Computed values

When YSc5N6 [Pmmm] (-1% biaxial strain in the (001) plane) is calculated with GGA-PBEsol, the energy relative to the unstrained cell is 3.645 meV/atom and the mean in-plane stress, positive in tension is -4.767 GPa. When tetragonal ordered Zn₀.₅Hg₀.₅S [P-4m2] (+1.5% axial strain along [100] at fixed cross-section) is calculated with GGA-PBEsol, the energy relative to the unstrained cell is 1.377 meV/atom and the uniaxial stress, positive in tension is 1.566 GPa. We ran rSCAN on antifluorite dilithium telluride [Fm-3m] (+2.25% axial strain along [001] at fixed cross-section) and found that its energy relative to the unstrained cell is 1.624 meV/atom and its uniaxial stress, positive in tension is 1.049 GPa. When rhombohedral ScIn₃O₆ [R3] (+1.6% isotropic strain within the (0001) plane) is calculated with GGA-PBE, the energy relative to the unstrained cell is 5.955 meV/atom and the mean in-plane stress, positive in tension is 4.717 GPa. We ran MACE-MPA-0 (machine-learned potential) on monoclinic Mg₂CdZn₃O₆ [Cm] (+0.5% isotropic strain within the (001) plane) and found that its energy relative to the unstrained cell is 0.209 meV/atom and its mean in-plane stress, positive in tension is 0.511 GPa. When trigonal magnesium germanium nitride [P3m1] (-0.5% isotropic strain within the (0001) plane) is calculated with GGA-PBE, the energy relative to the unstrained cell is 0.667 meV/atom and the mean in-plane stress, positive in tension is -1.525 GPa. We ran GGA-PBEsol on tetragonal ordered Ba₀.₅Sr₀.₅ZrO₃ [P4/mmm] (under uniaxial strain of +1.6% in the [001] direction) and found that its energy relative to the unstrained cell is 3.144 meV/atom and its uniaxial stress, positive in tension is 4.455 GPa. We ran MACE-MPA-0 (machine-learned potential) on rhombohedral CdMnTi₂O₆ [R3] (+1.5% biaxial strain in (0001), no Poisson relaxation) and found that its energy relative to the unstrained cell is 6.824 meV/atom and its mean in-plane stress, positive in tension is 5.998 GPa. We ran GGA-PBEsol on monoclinic ordered Ge₀.₆₂₅Si₀.₃₇₅ [Cm] (under uniaxial strain of +3% in the [100] direction) and found that its energy relative to the unstrained cell is 8.859 meV/atom and its uniaxial stress, positive in tension is 4.326 GPa. When orthorhombic ZnGeN2 [Pna21] (-0.5% biaxial strain in the (100) plane) is calculated with PET-OMat-S (machine-learned potential), the energy relative to the unstrained cell is 0.636 meV/atom and the mean in-plane stress, positive in tension is -1.708 GPa. We ran SevenNet-0 (machine-learned potential) on L10-ordered iron platinum (-0.5% isotropic strain within the (001) plane) and found that its energy relative to the unstrained cell is 0.544 meV/atom and its mean in-plane stress, positive in tension is -1.264 GPa. We ran PET-OMAD-S+D3(BJ) (machine-learned potential) on trigonal ordered W₀.₅Mo₀.₅S₁.₅Te₀.₅ [P3m1] (-3% isotropic strain within the (0001) plane) and found that its energy relative to the unstrained cell is 27.99 meV/atom and its mean in-plane stress, positive in tension is -8.631 GPa. When tetragonal ordered Mg₀.₅Hg₀.₅I₂ [P-4m2] (-0.75% isotropic strain within the (001) plane) is calculated with PBE+D3(BJ), the energy relative to the unstrained cell is 0.319 meV/atom and the mean in-plane stress, positive in tension is -0.166 GPa. We ran MACE-MPA-0 (machine-learned potential) on HfZrC2 [R-3m] (+1.8% shear strain between [0001] and [1-100]) and found that its energy relative to the unstrained cell is 2.557 meV/atom and its shear stress is 3.514 GPa. When hexagonal ordered Si₀.₅Ge₀.₅ [P6₃mc] (-4.5% isotropic strain within the (11-20) plane) is calculated with SCAN, the energy relative to the unstrained cell is 55.58 meV/atom and the mean in-plane stress, positive in tension is -9.328 GPa. When Ti3CN2 [Immm] (-2.4% biaxial strain in the (010) plane) is calculated with MACE-MPA-0 (machine-learned potential), the energy relative to the unstrained cell is 25.26 meV/atom and the mean in-plane stress, positive in tension is -18.54 GPa.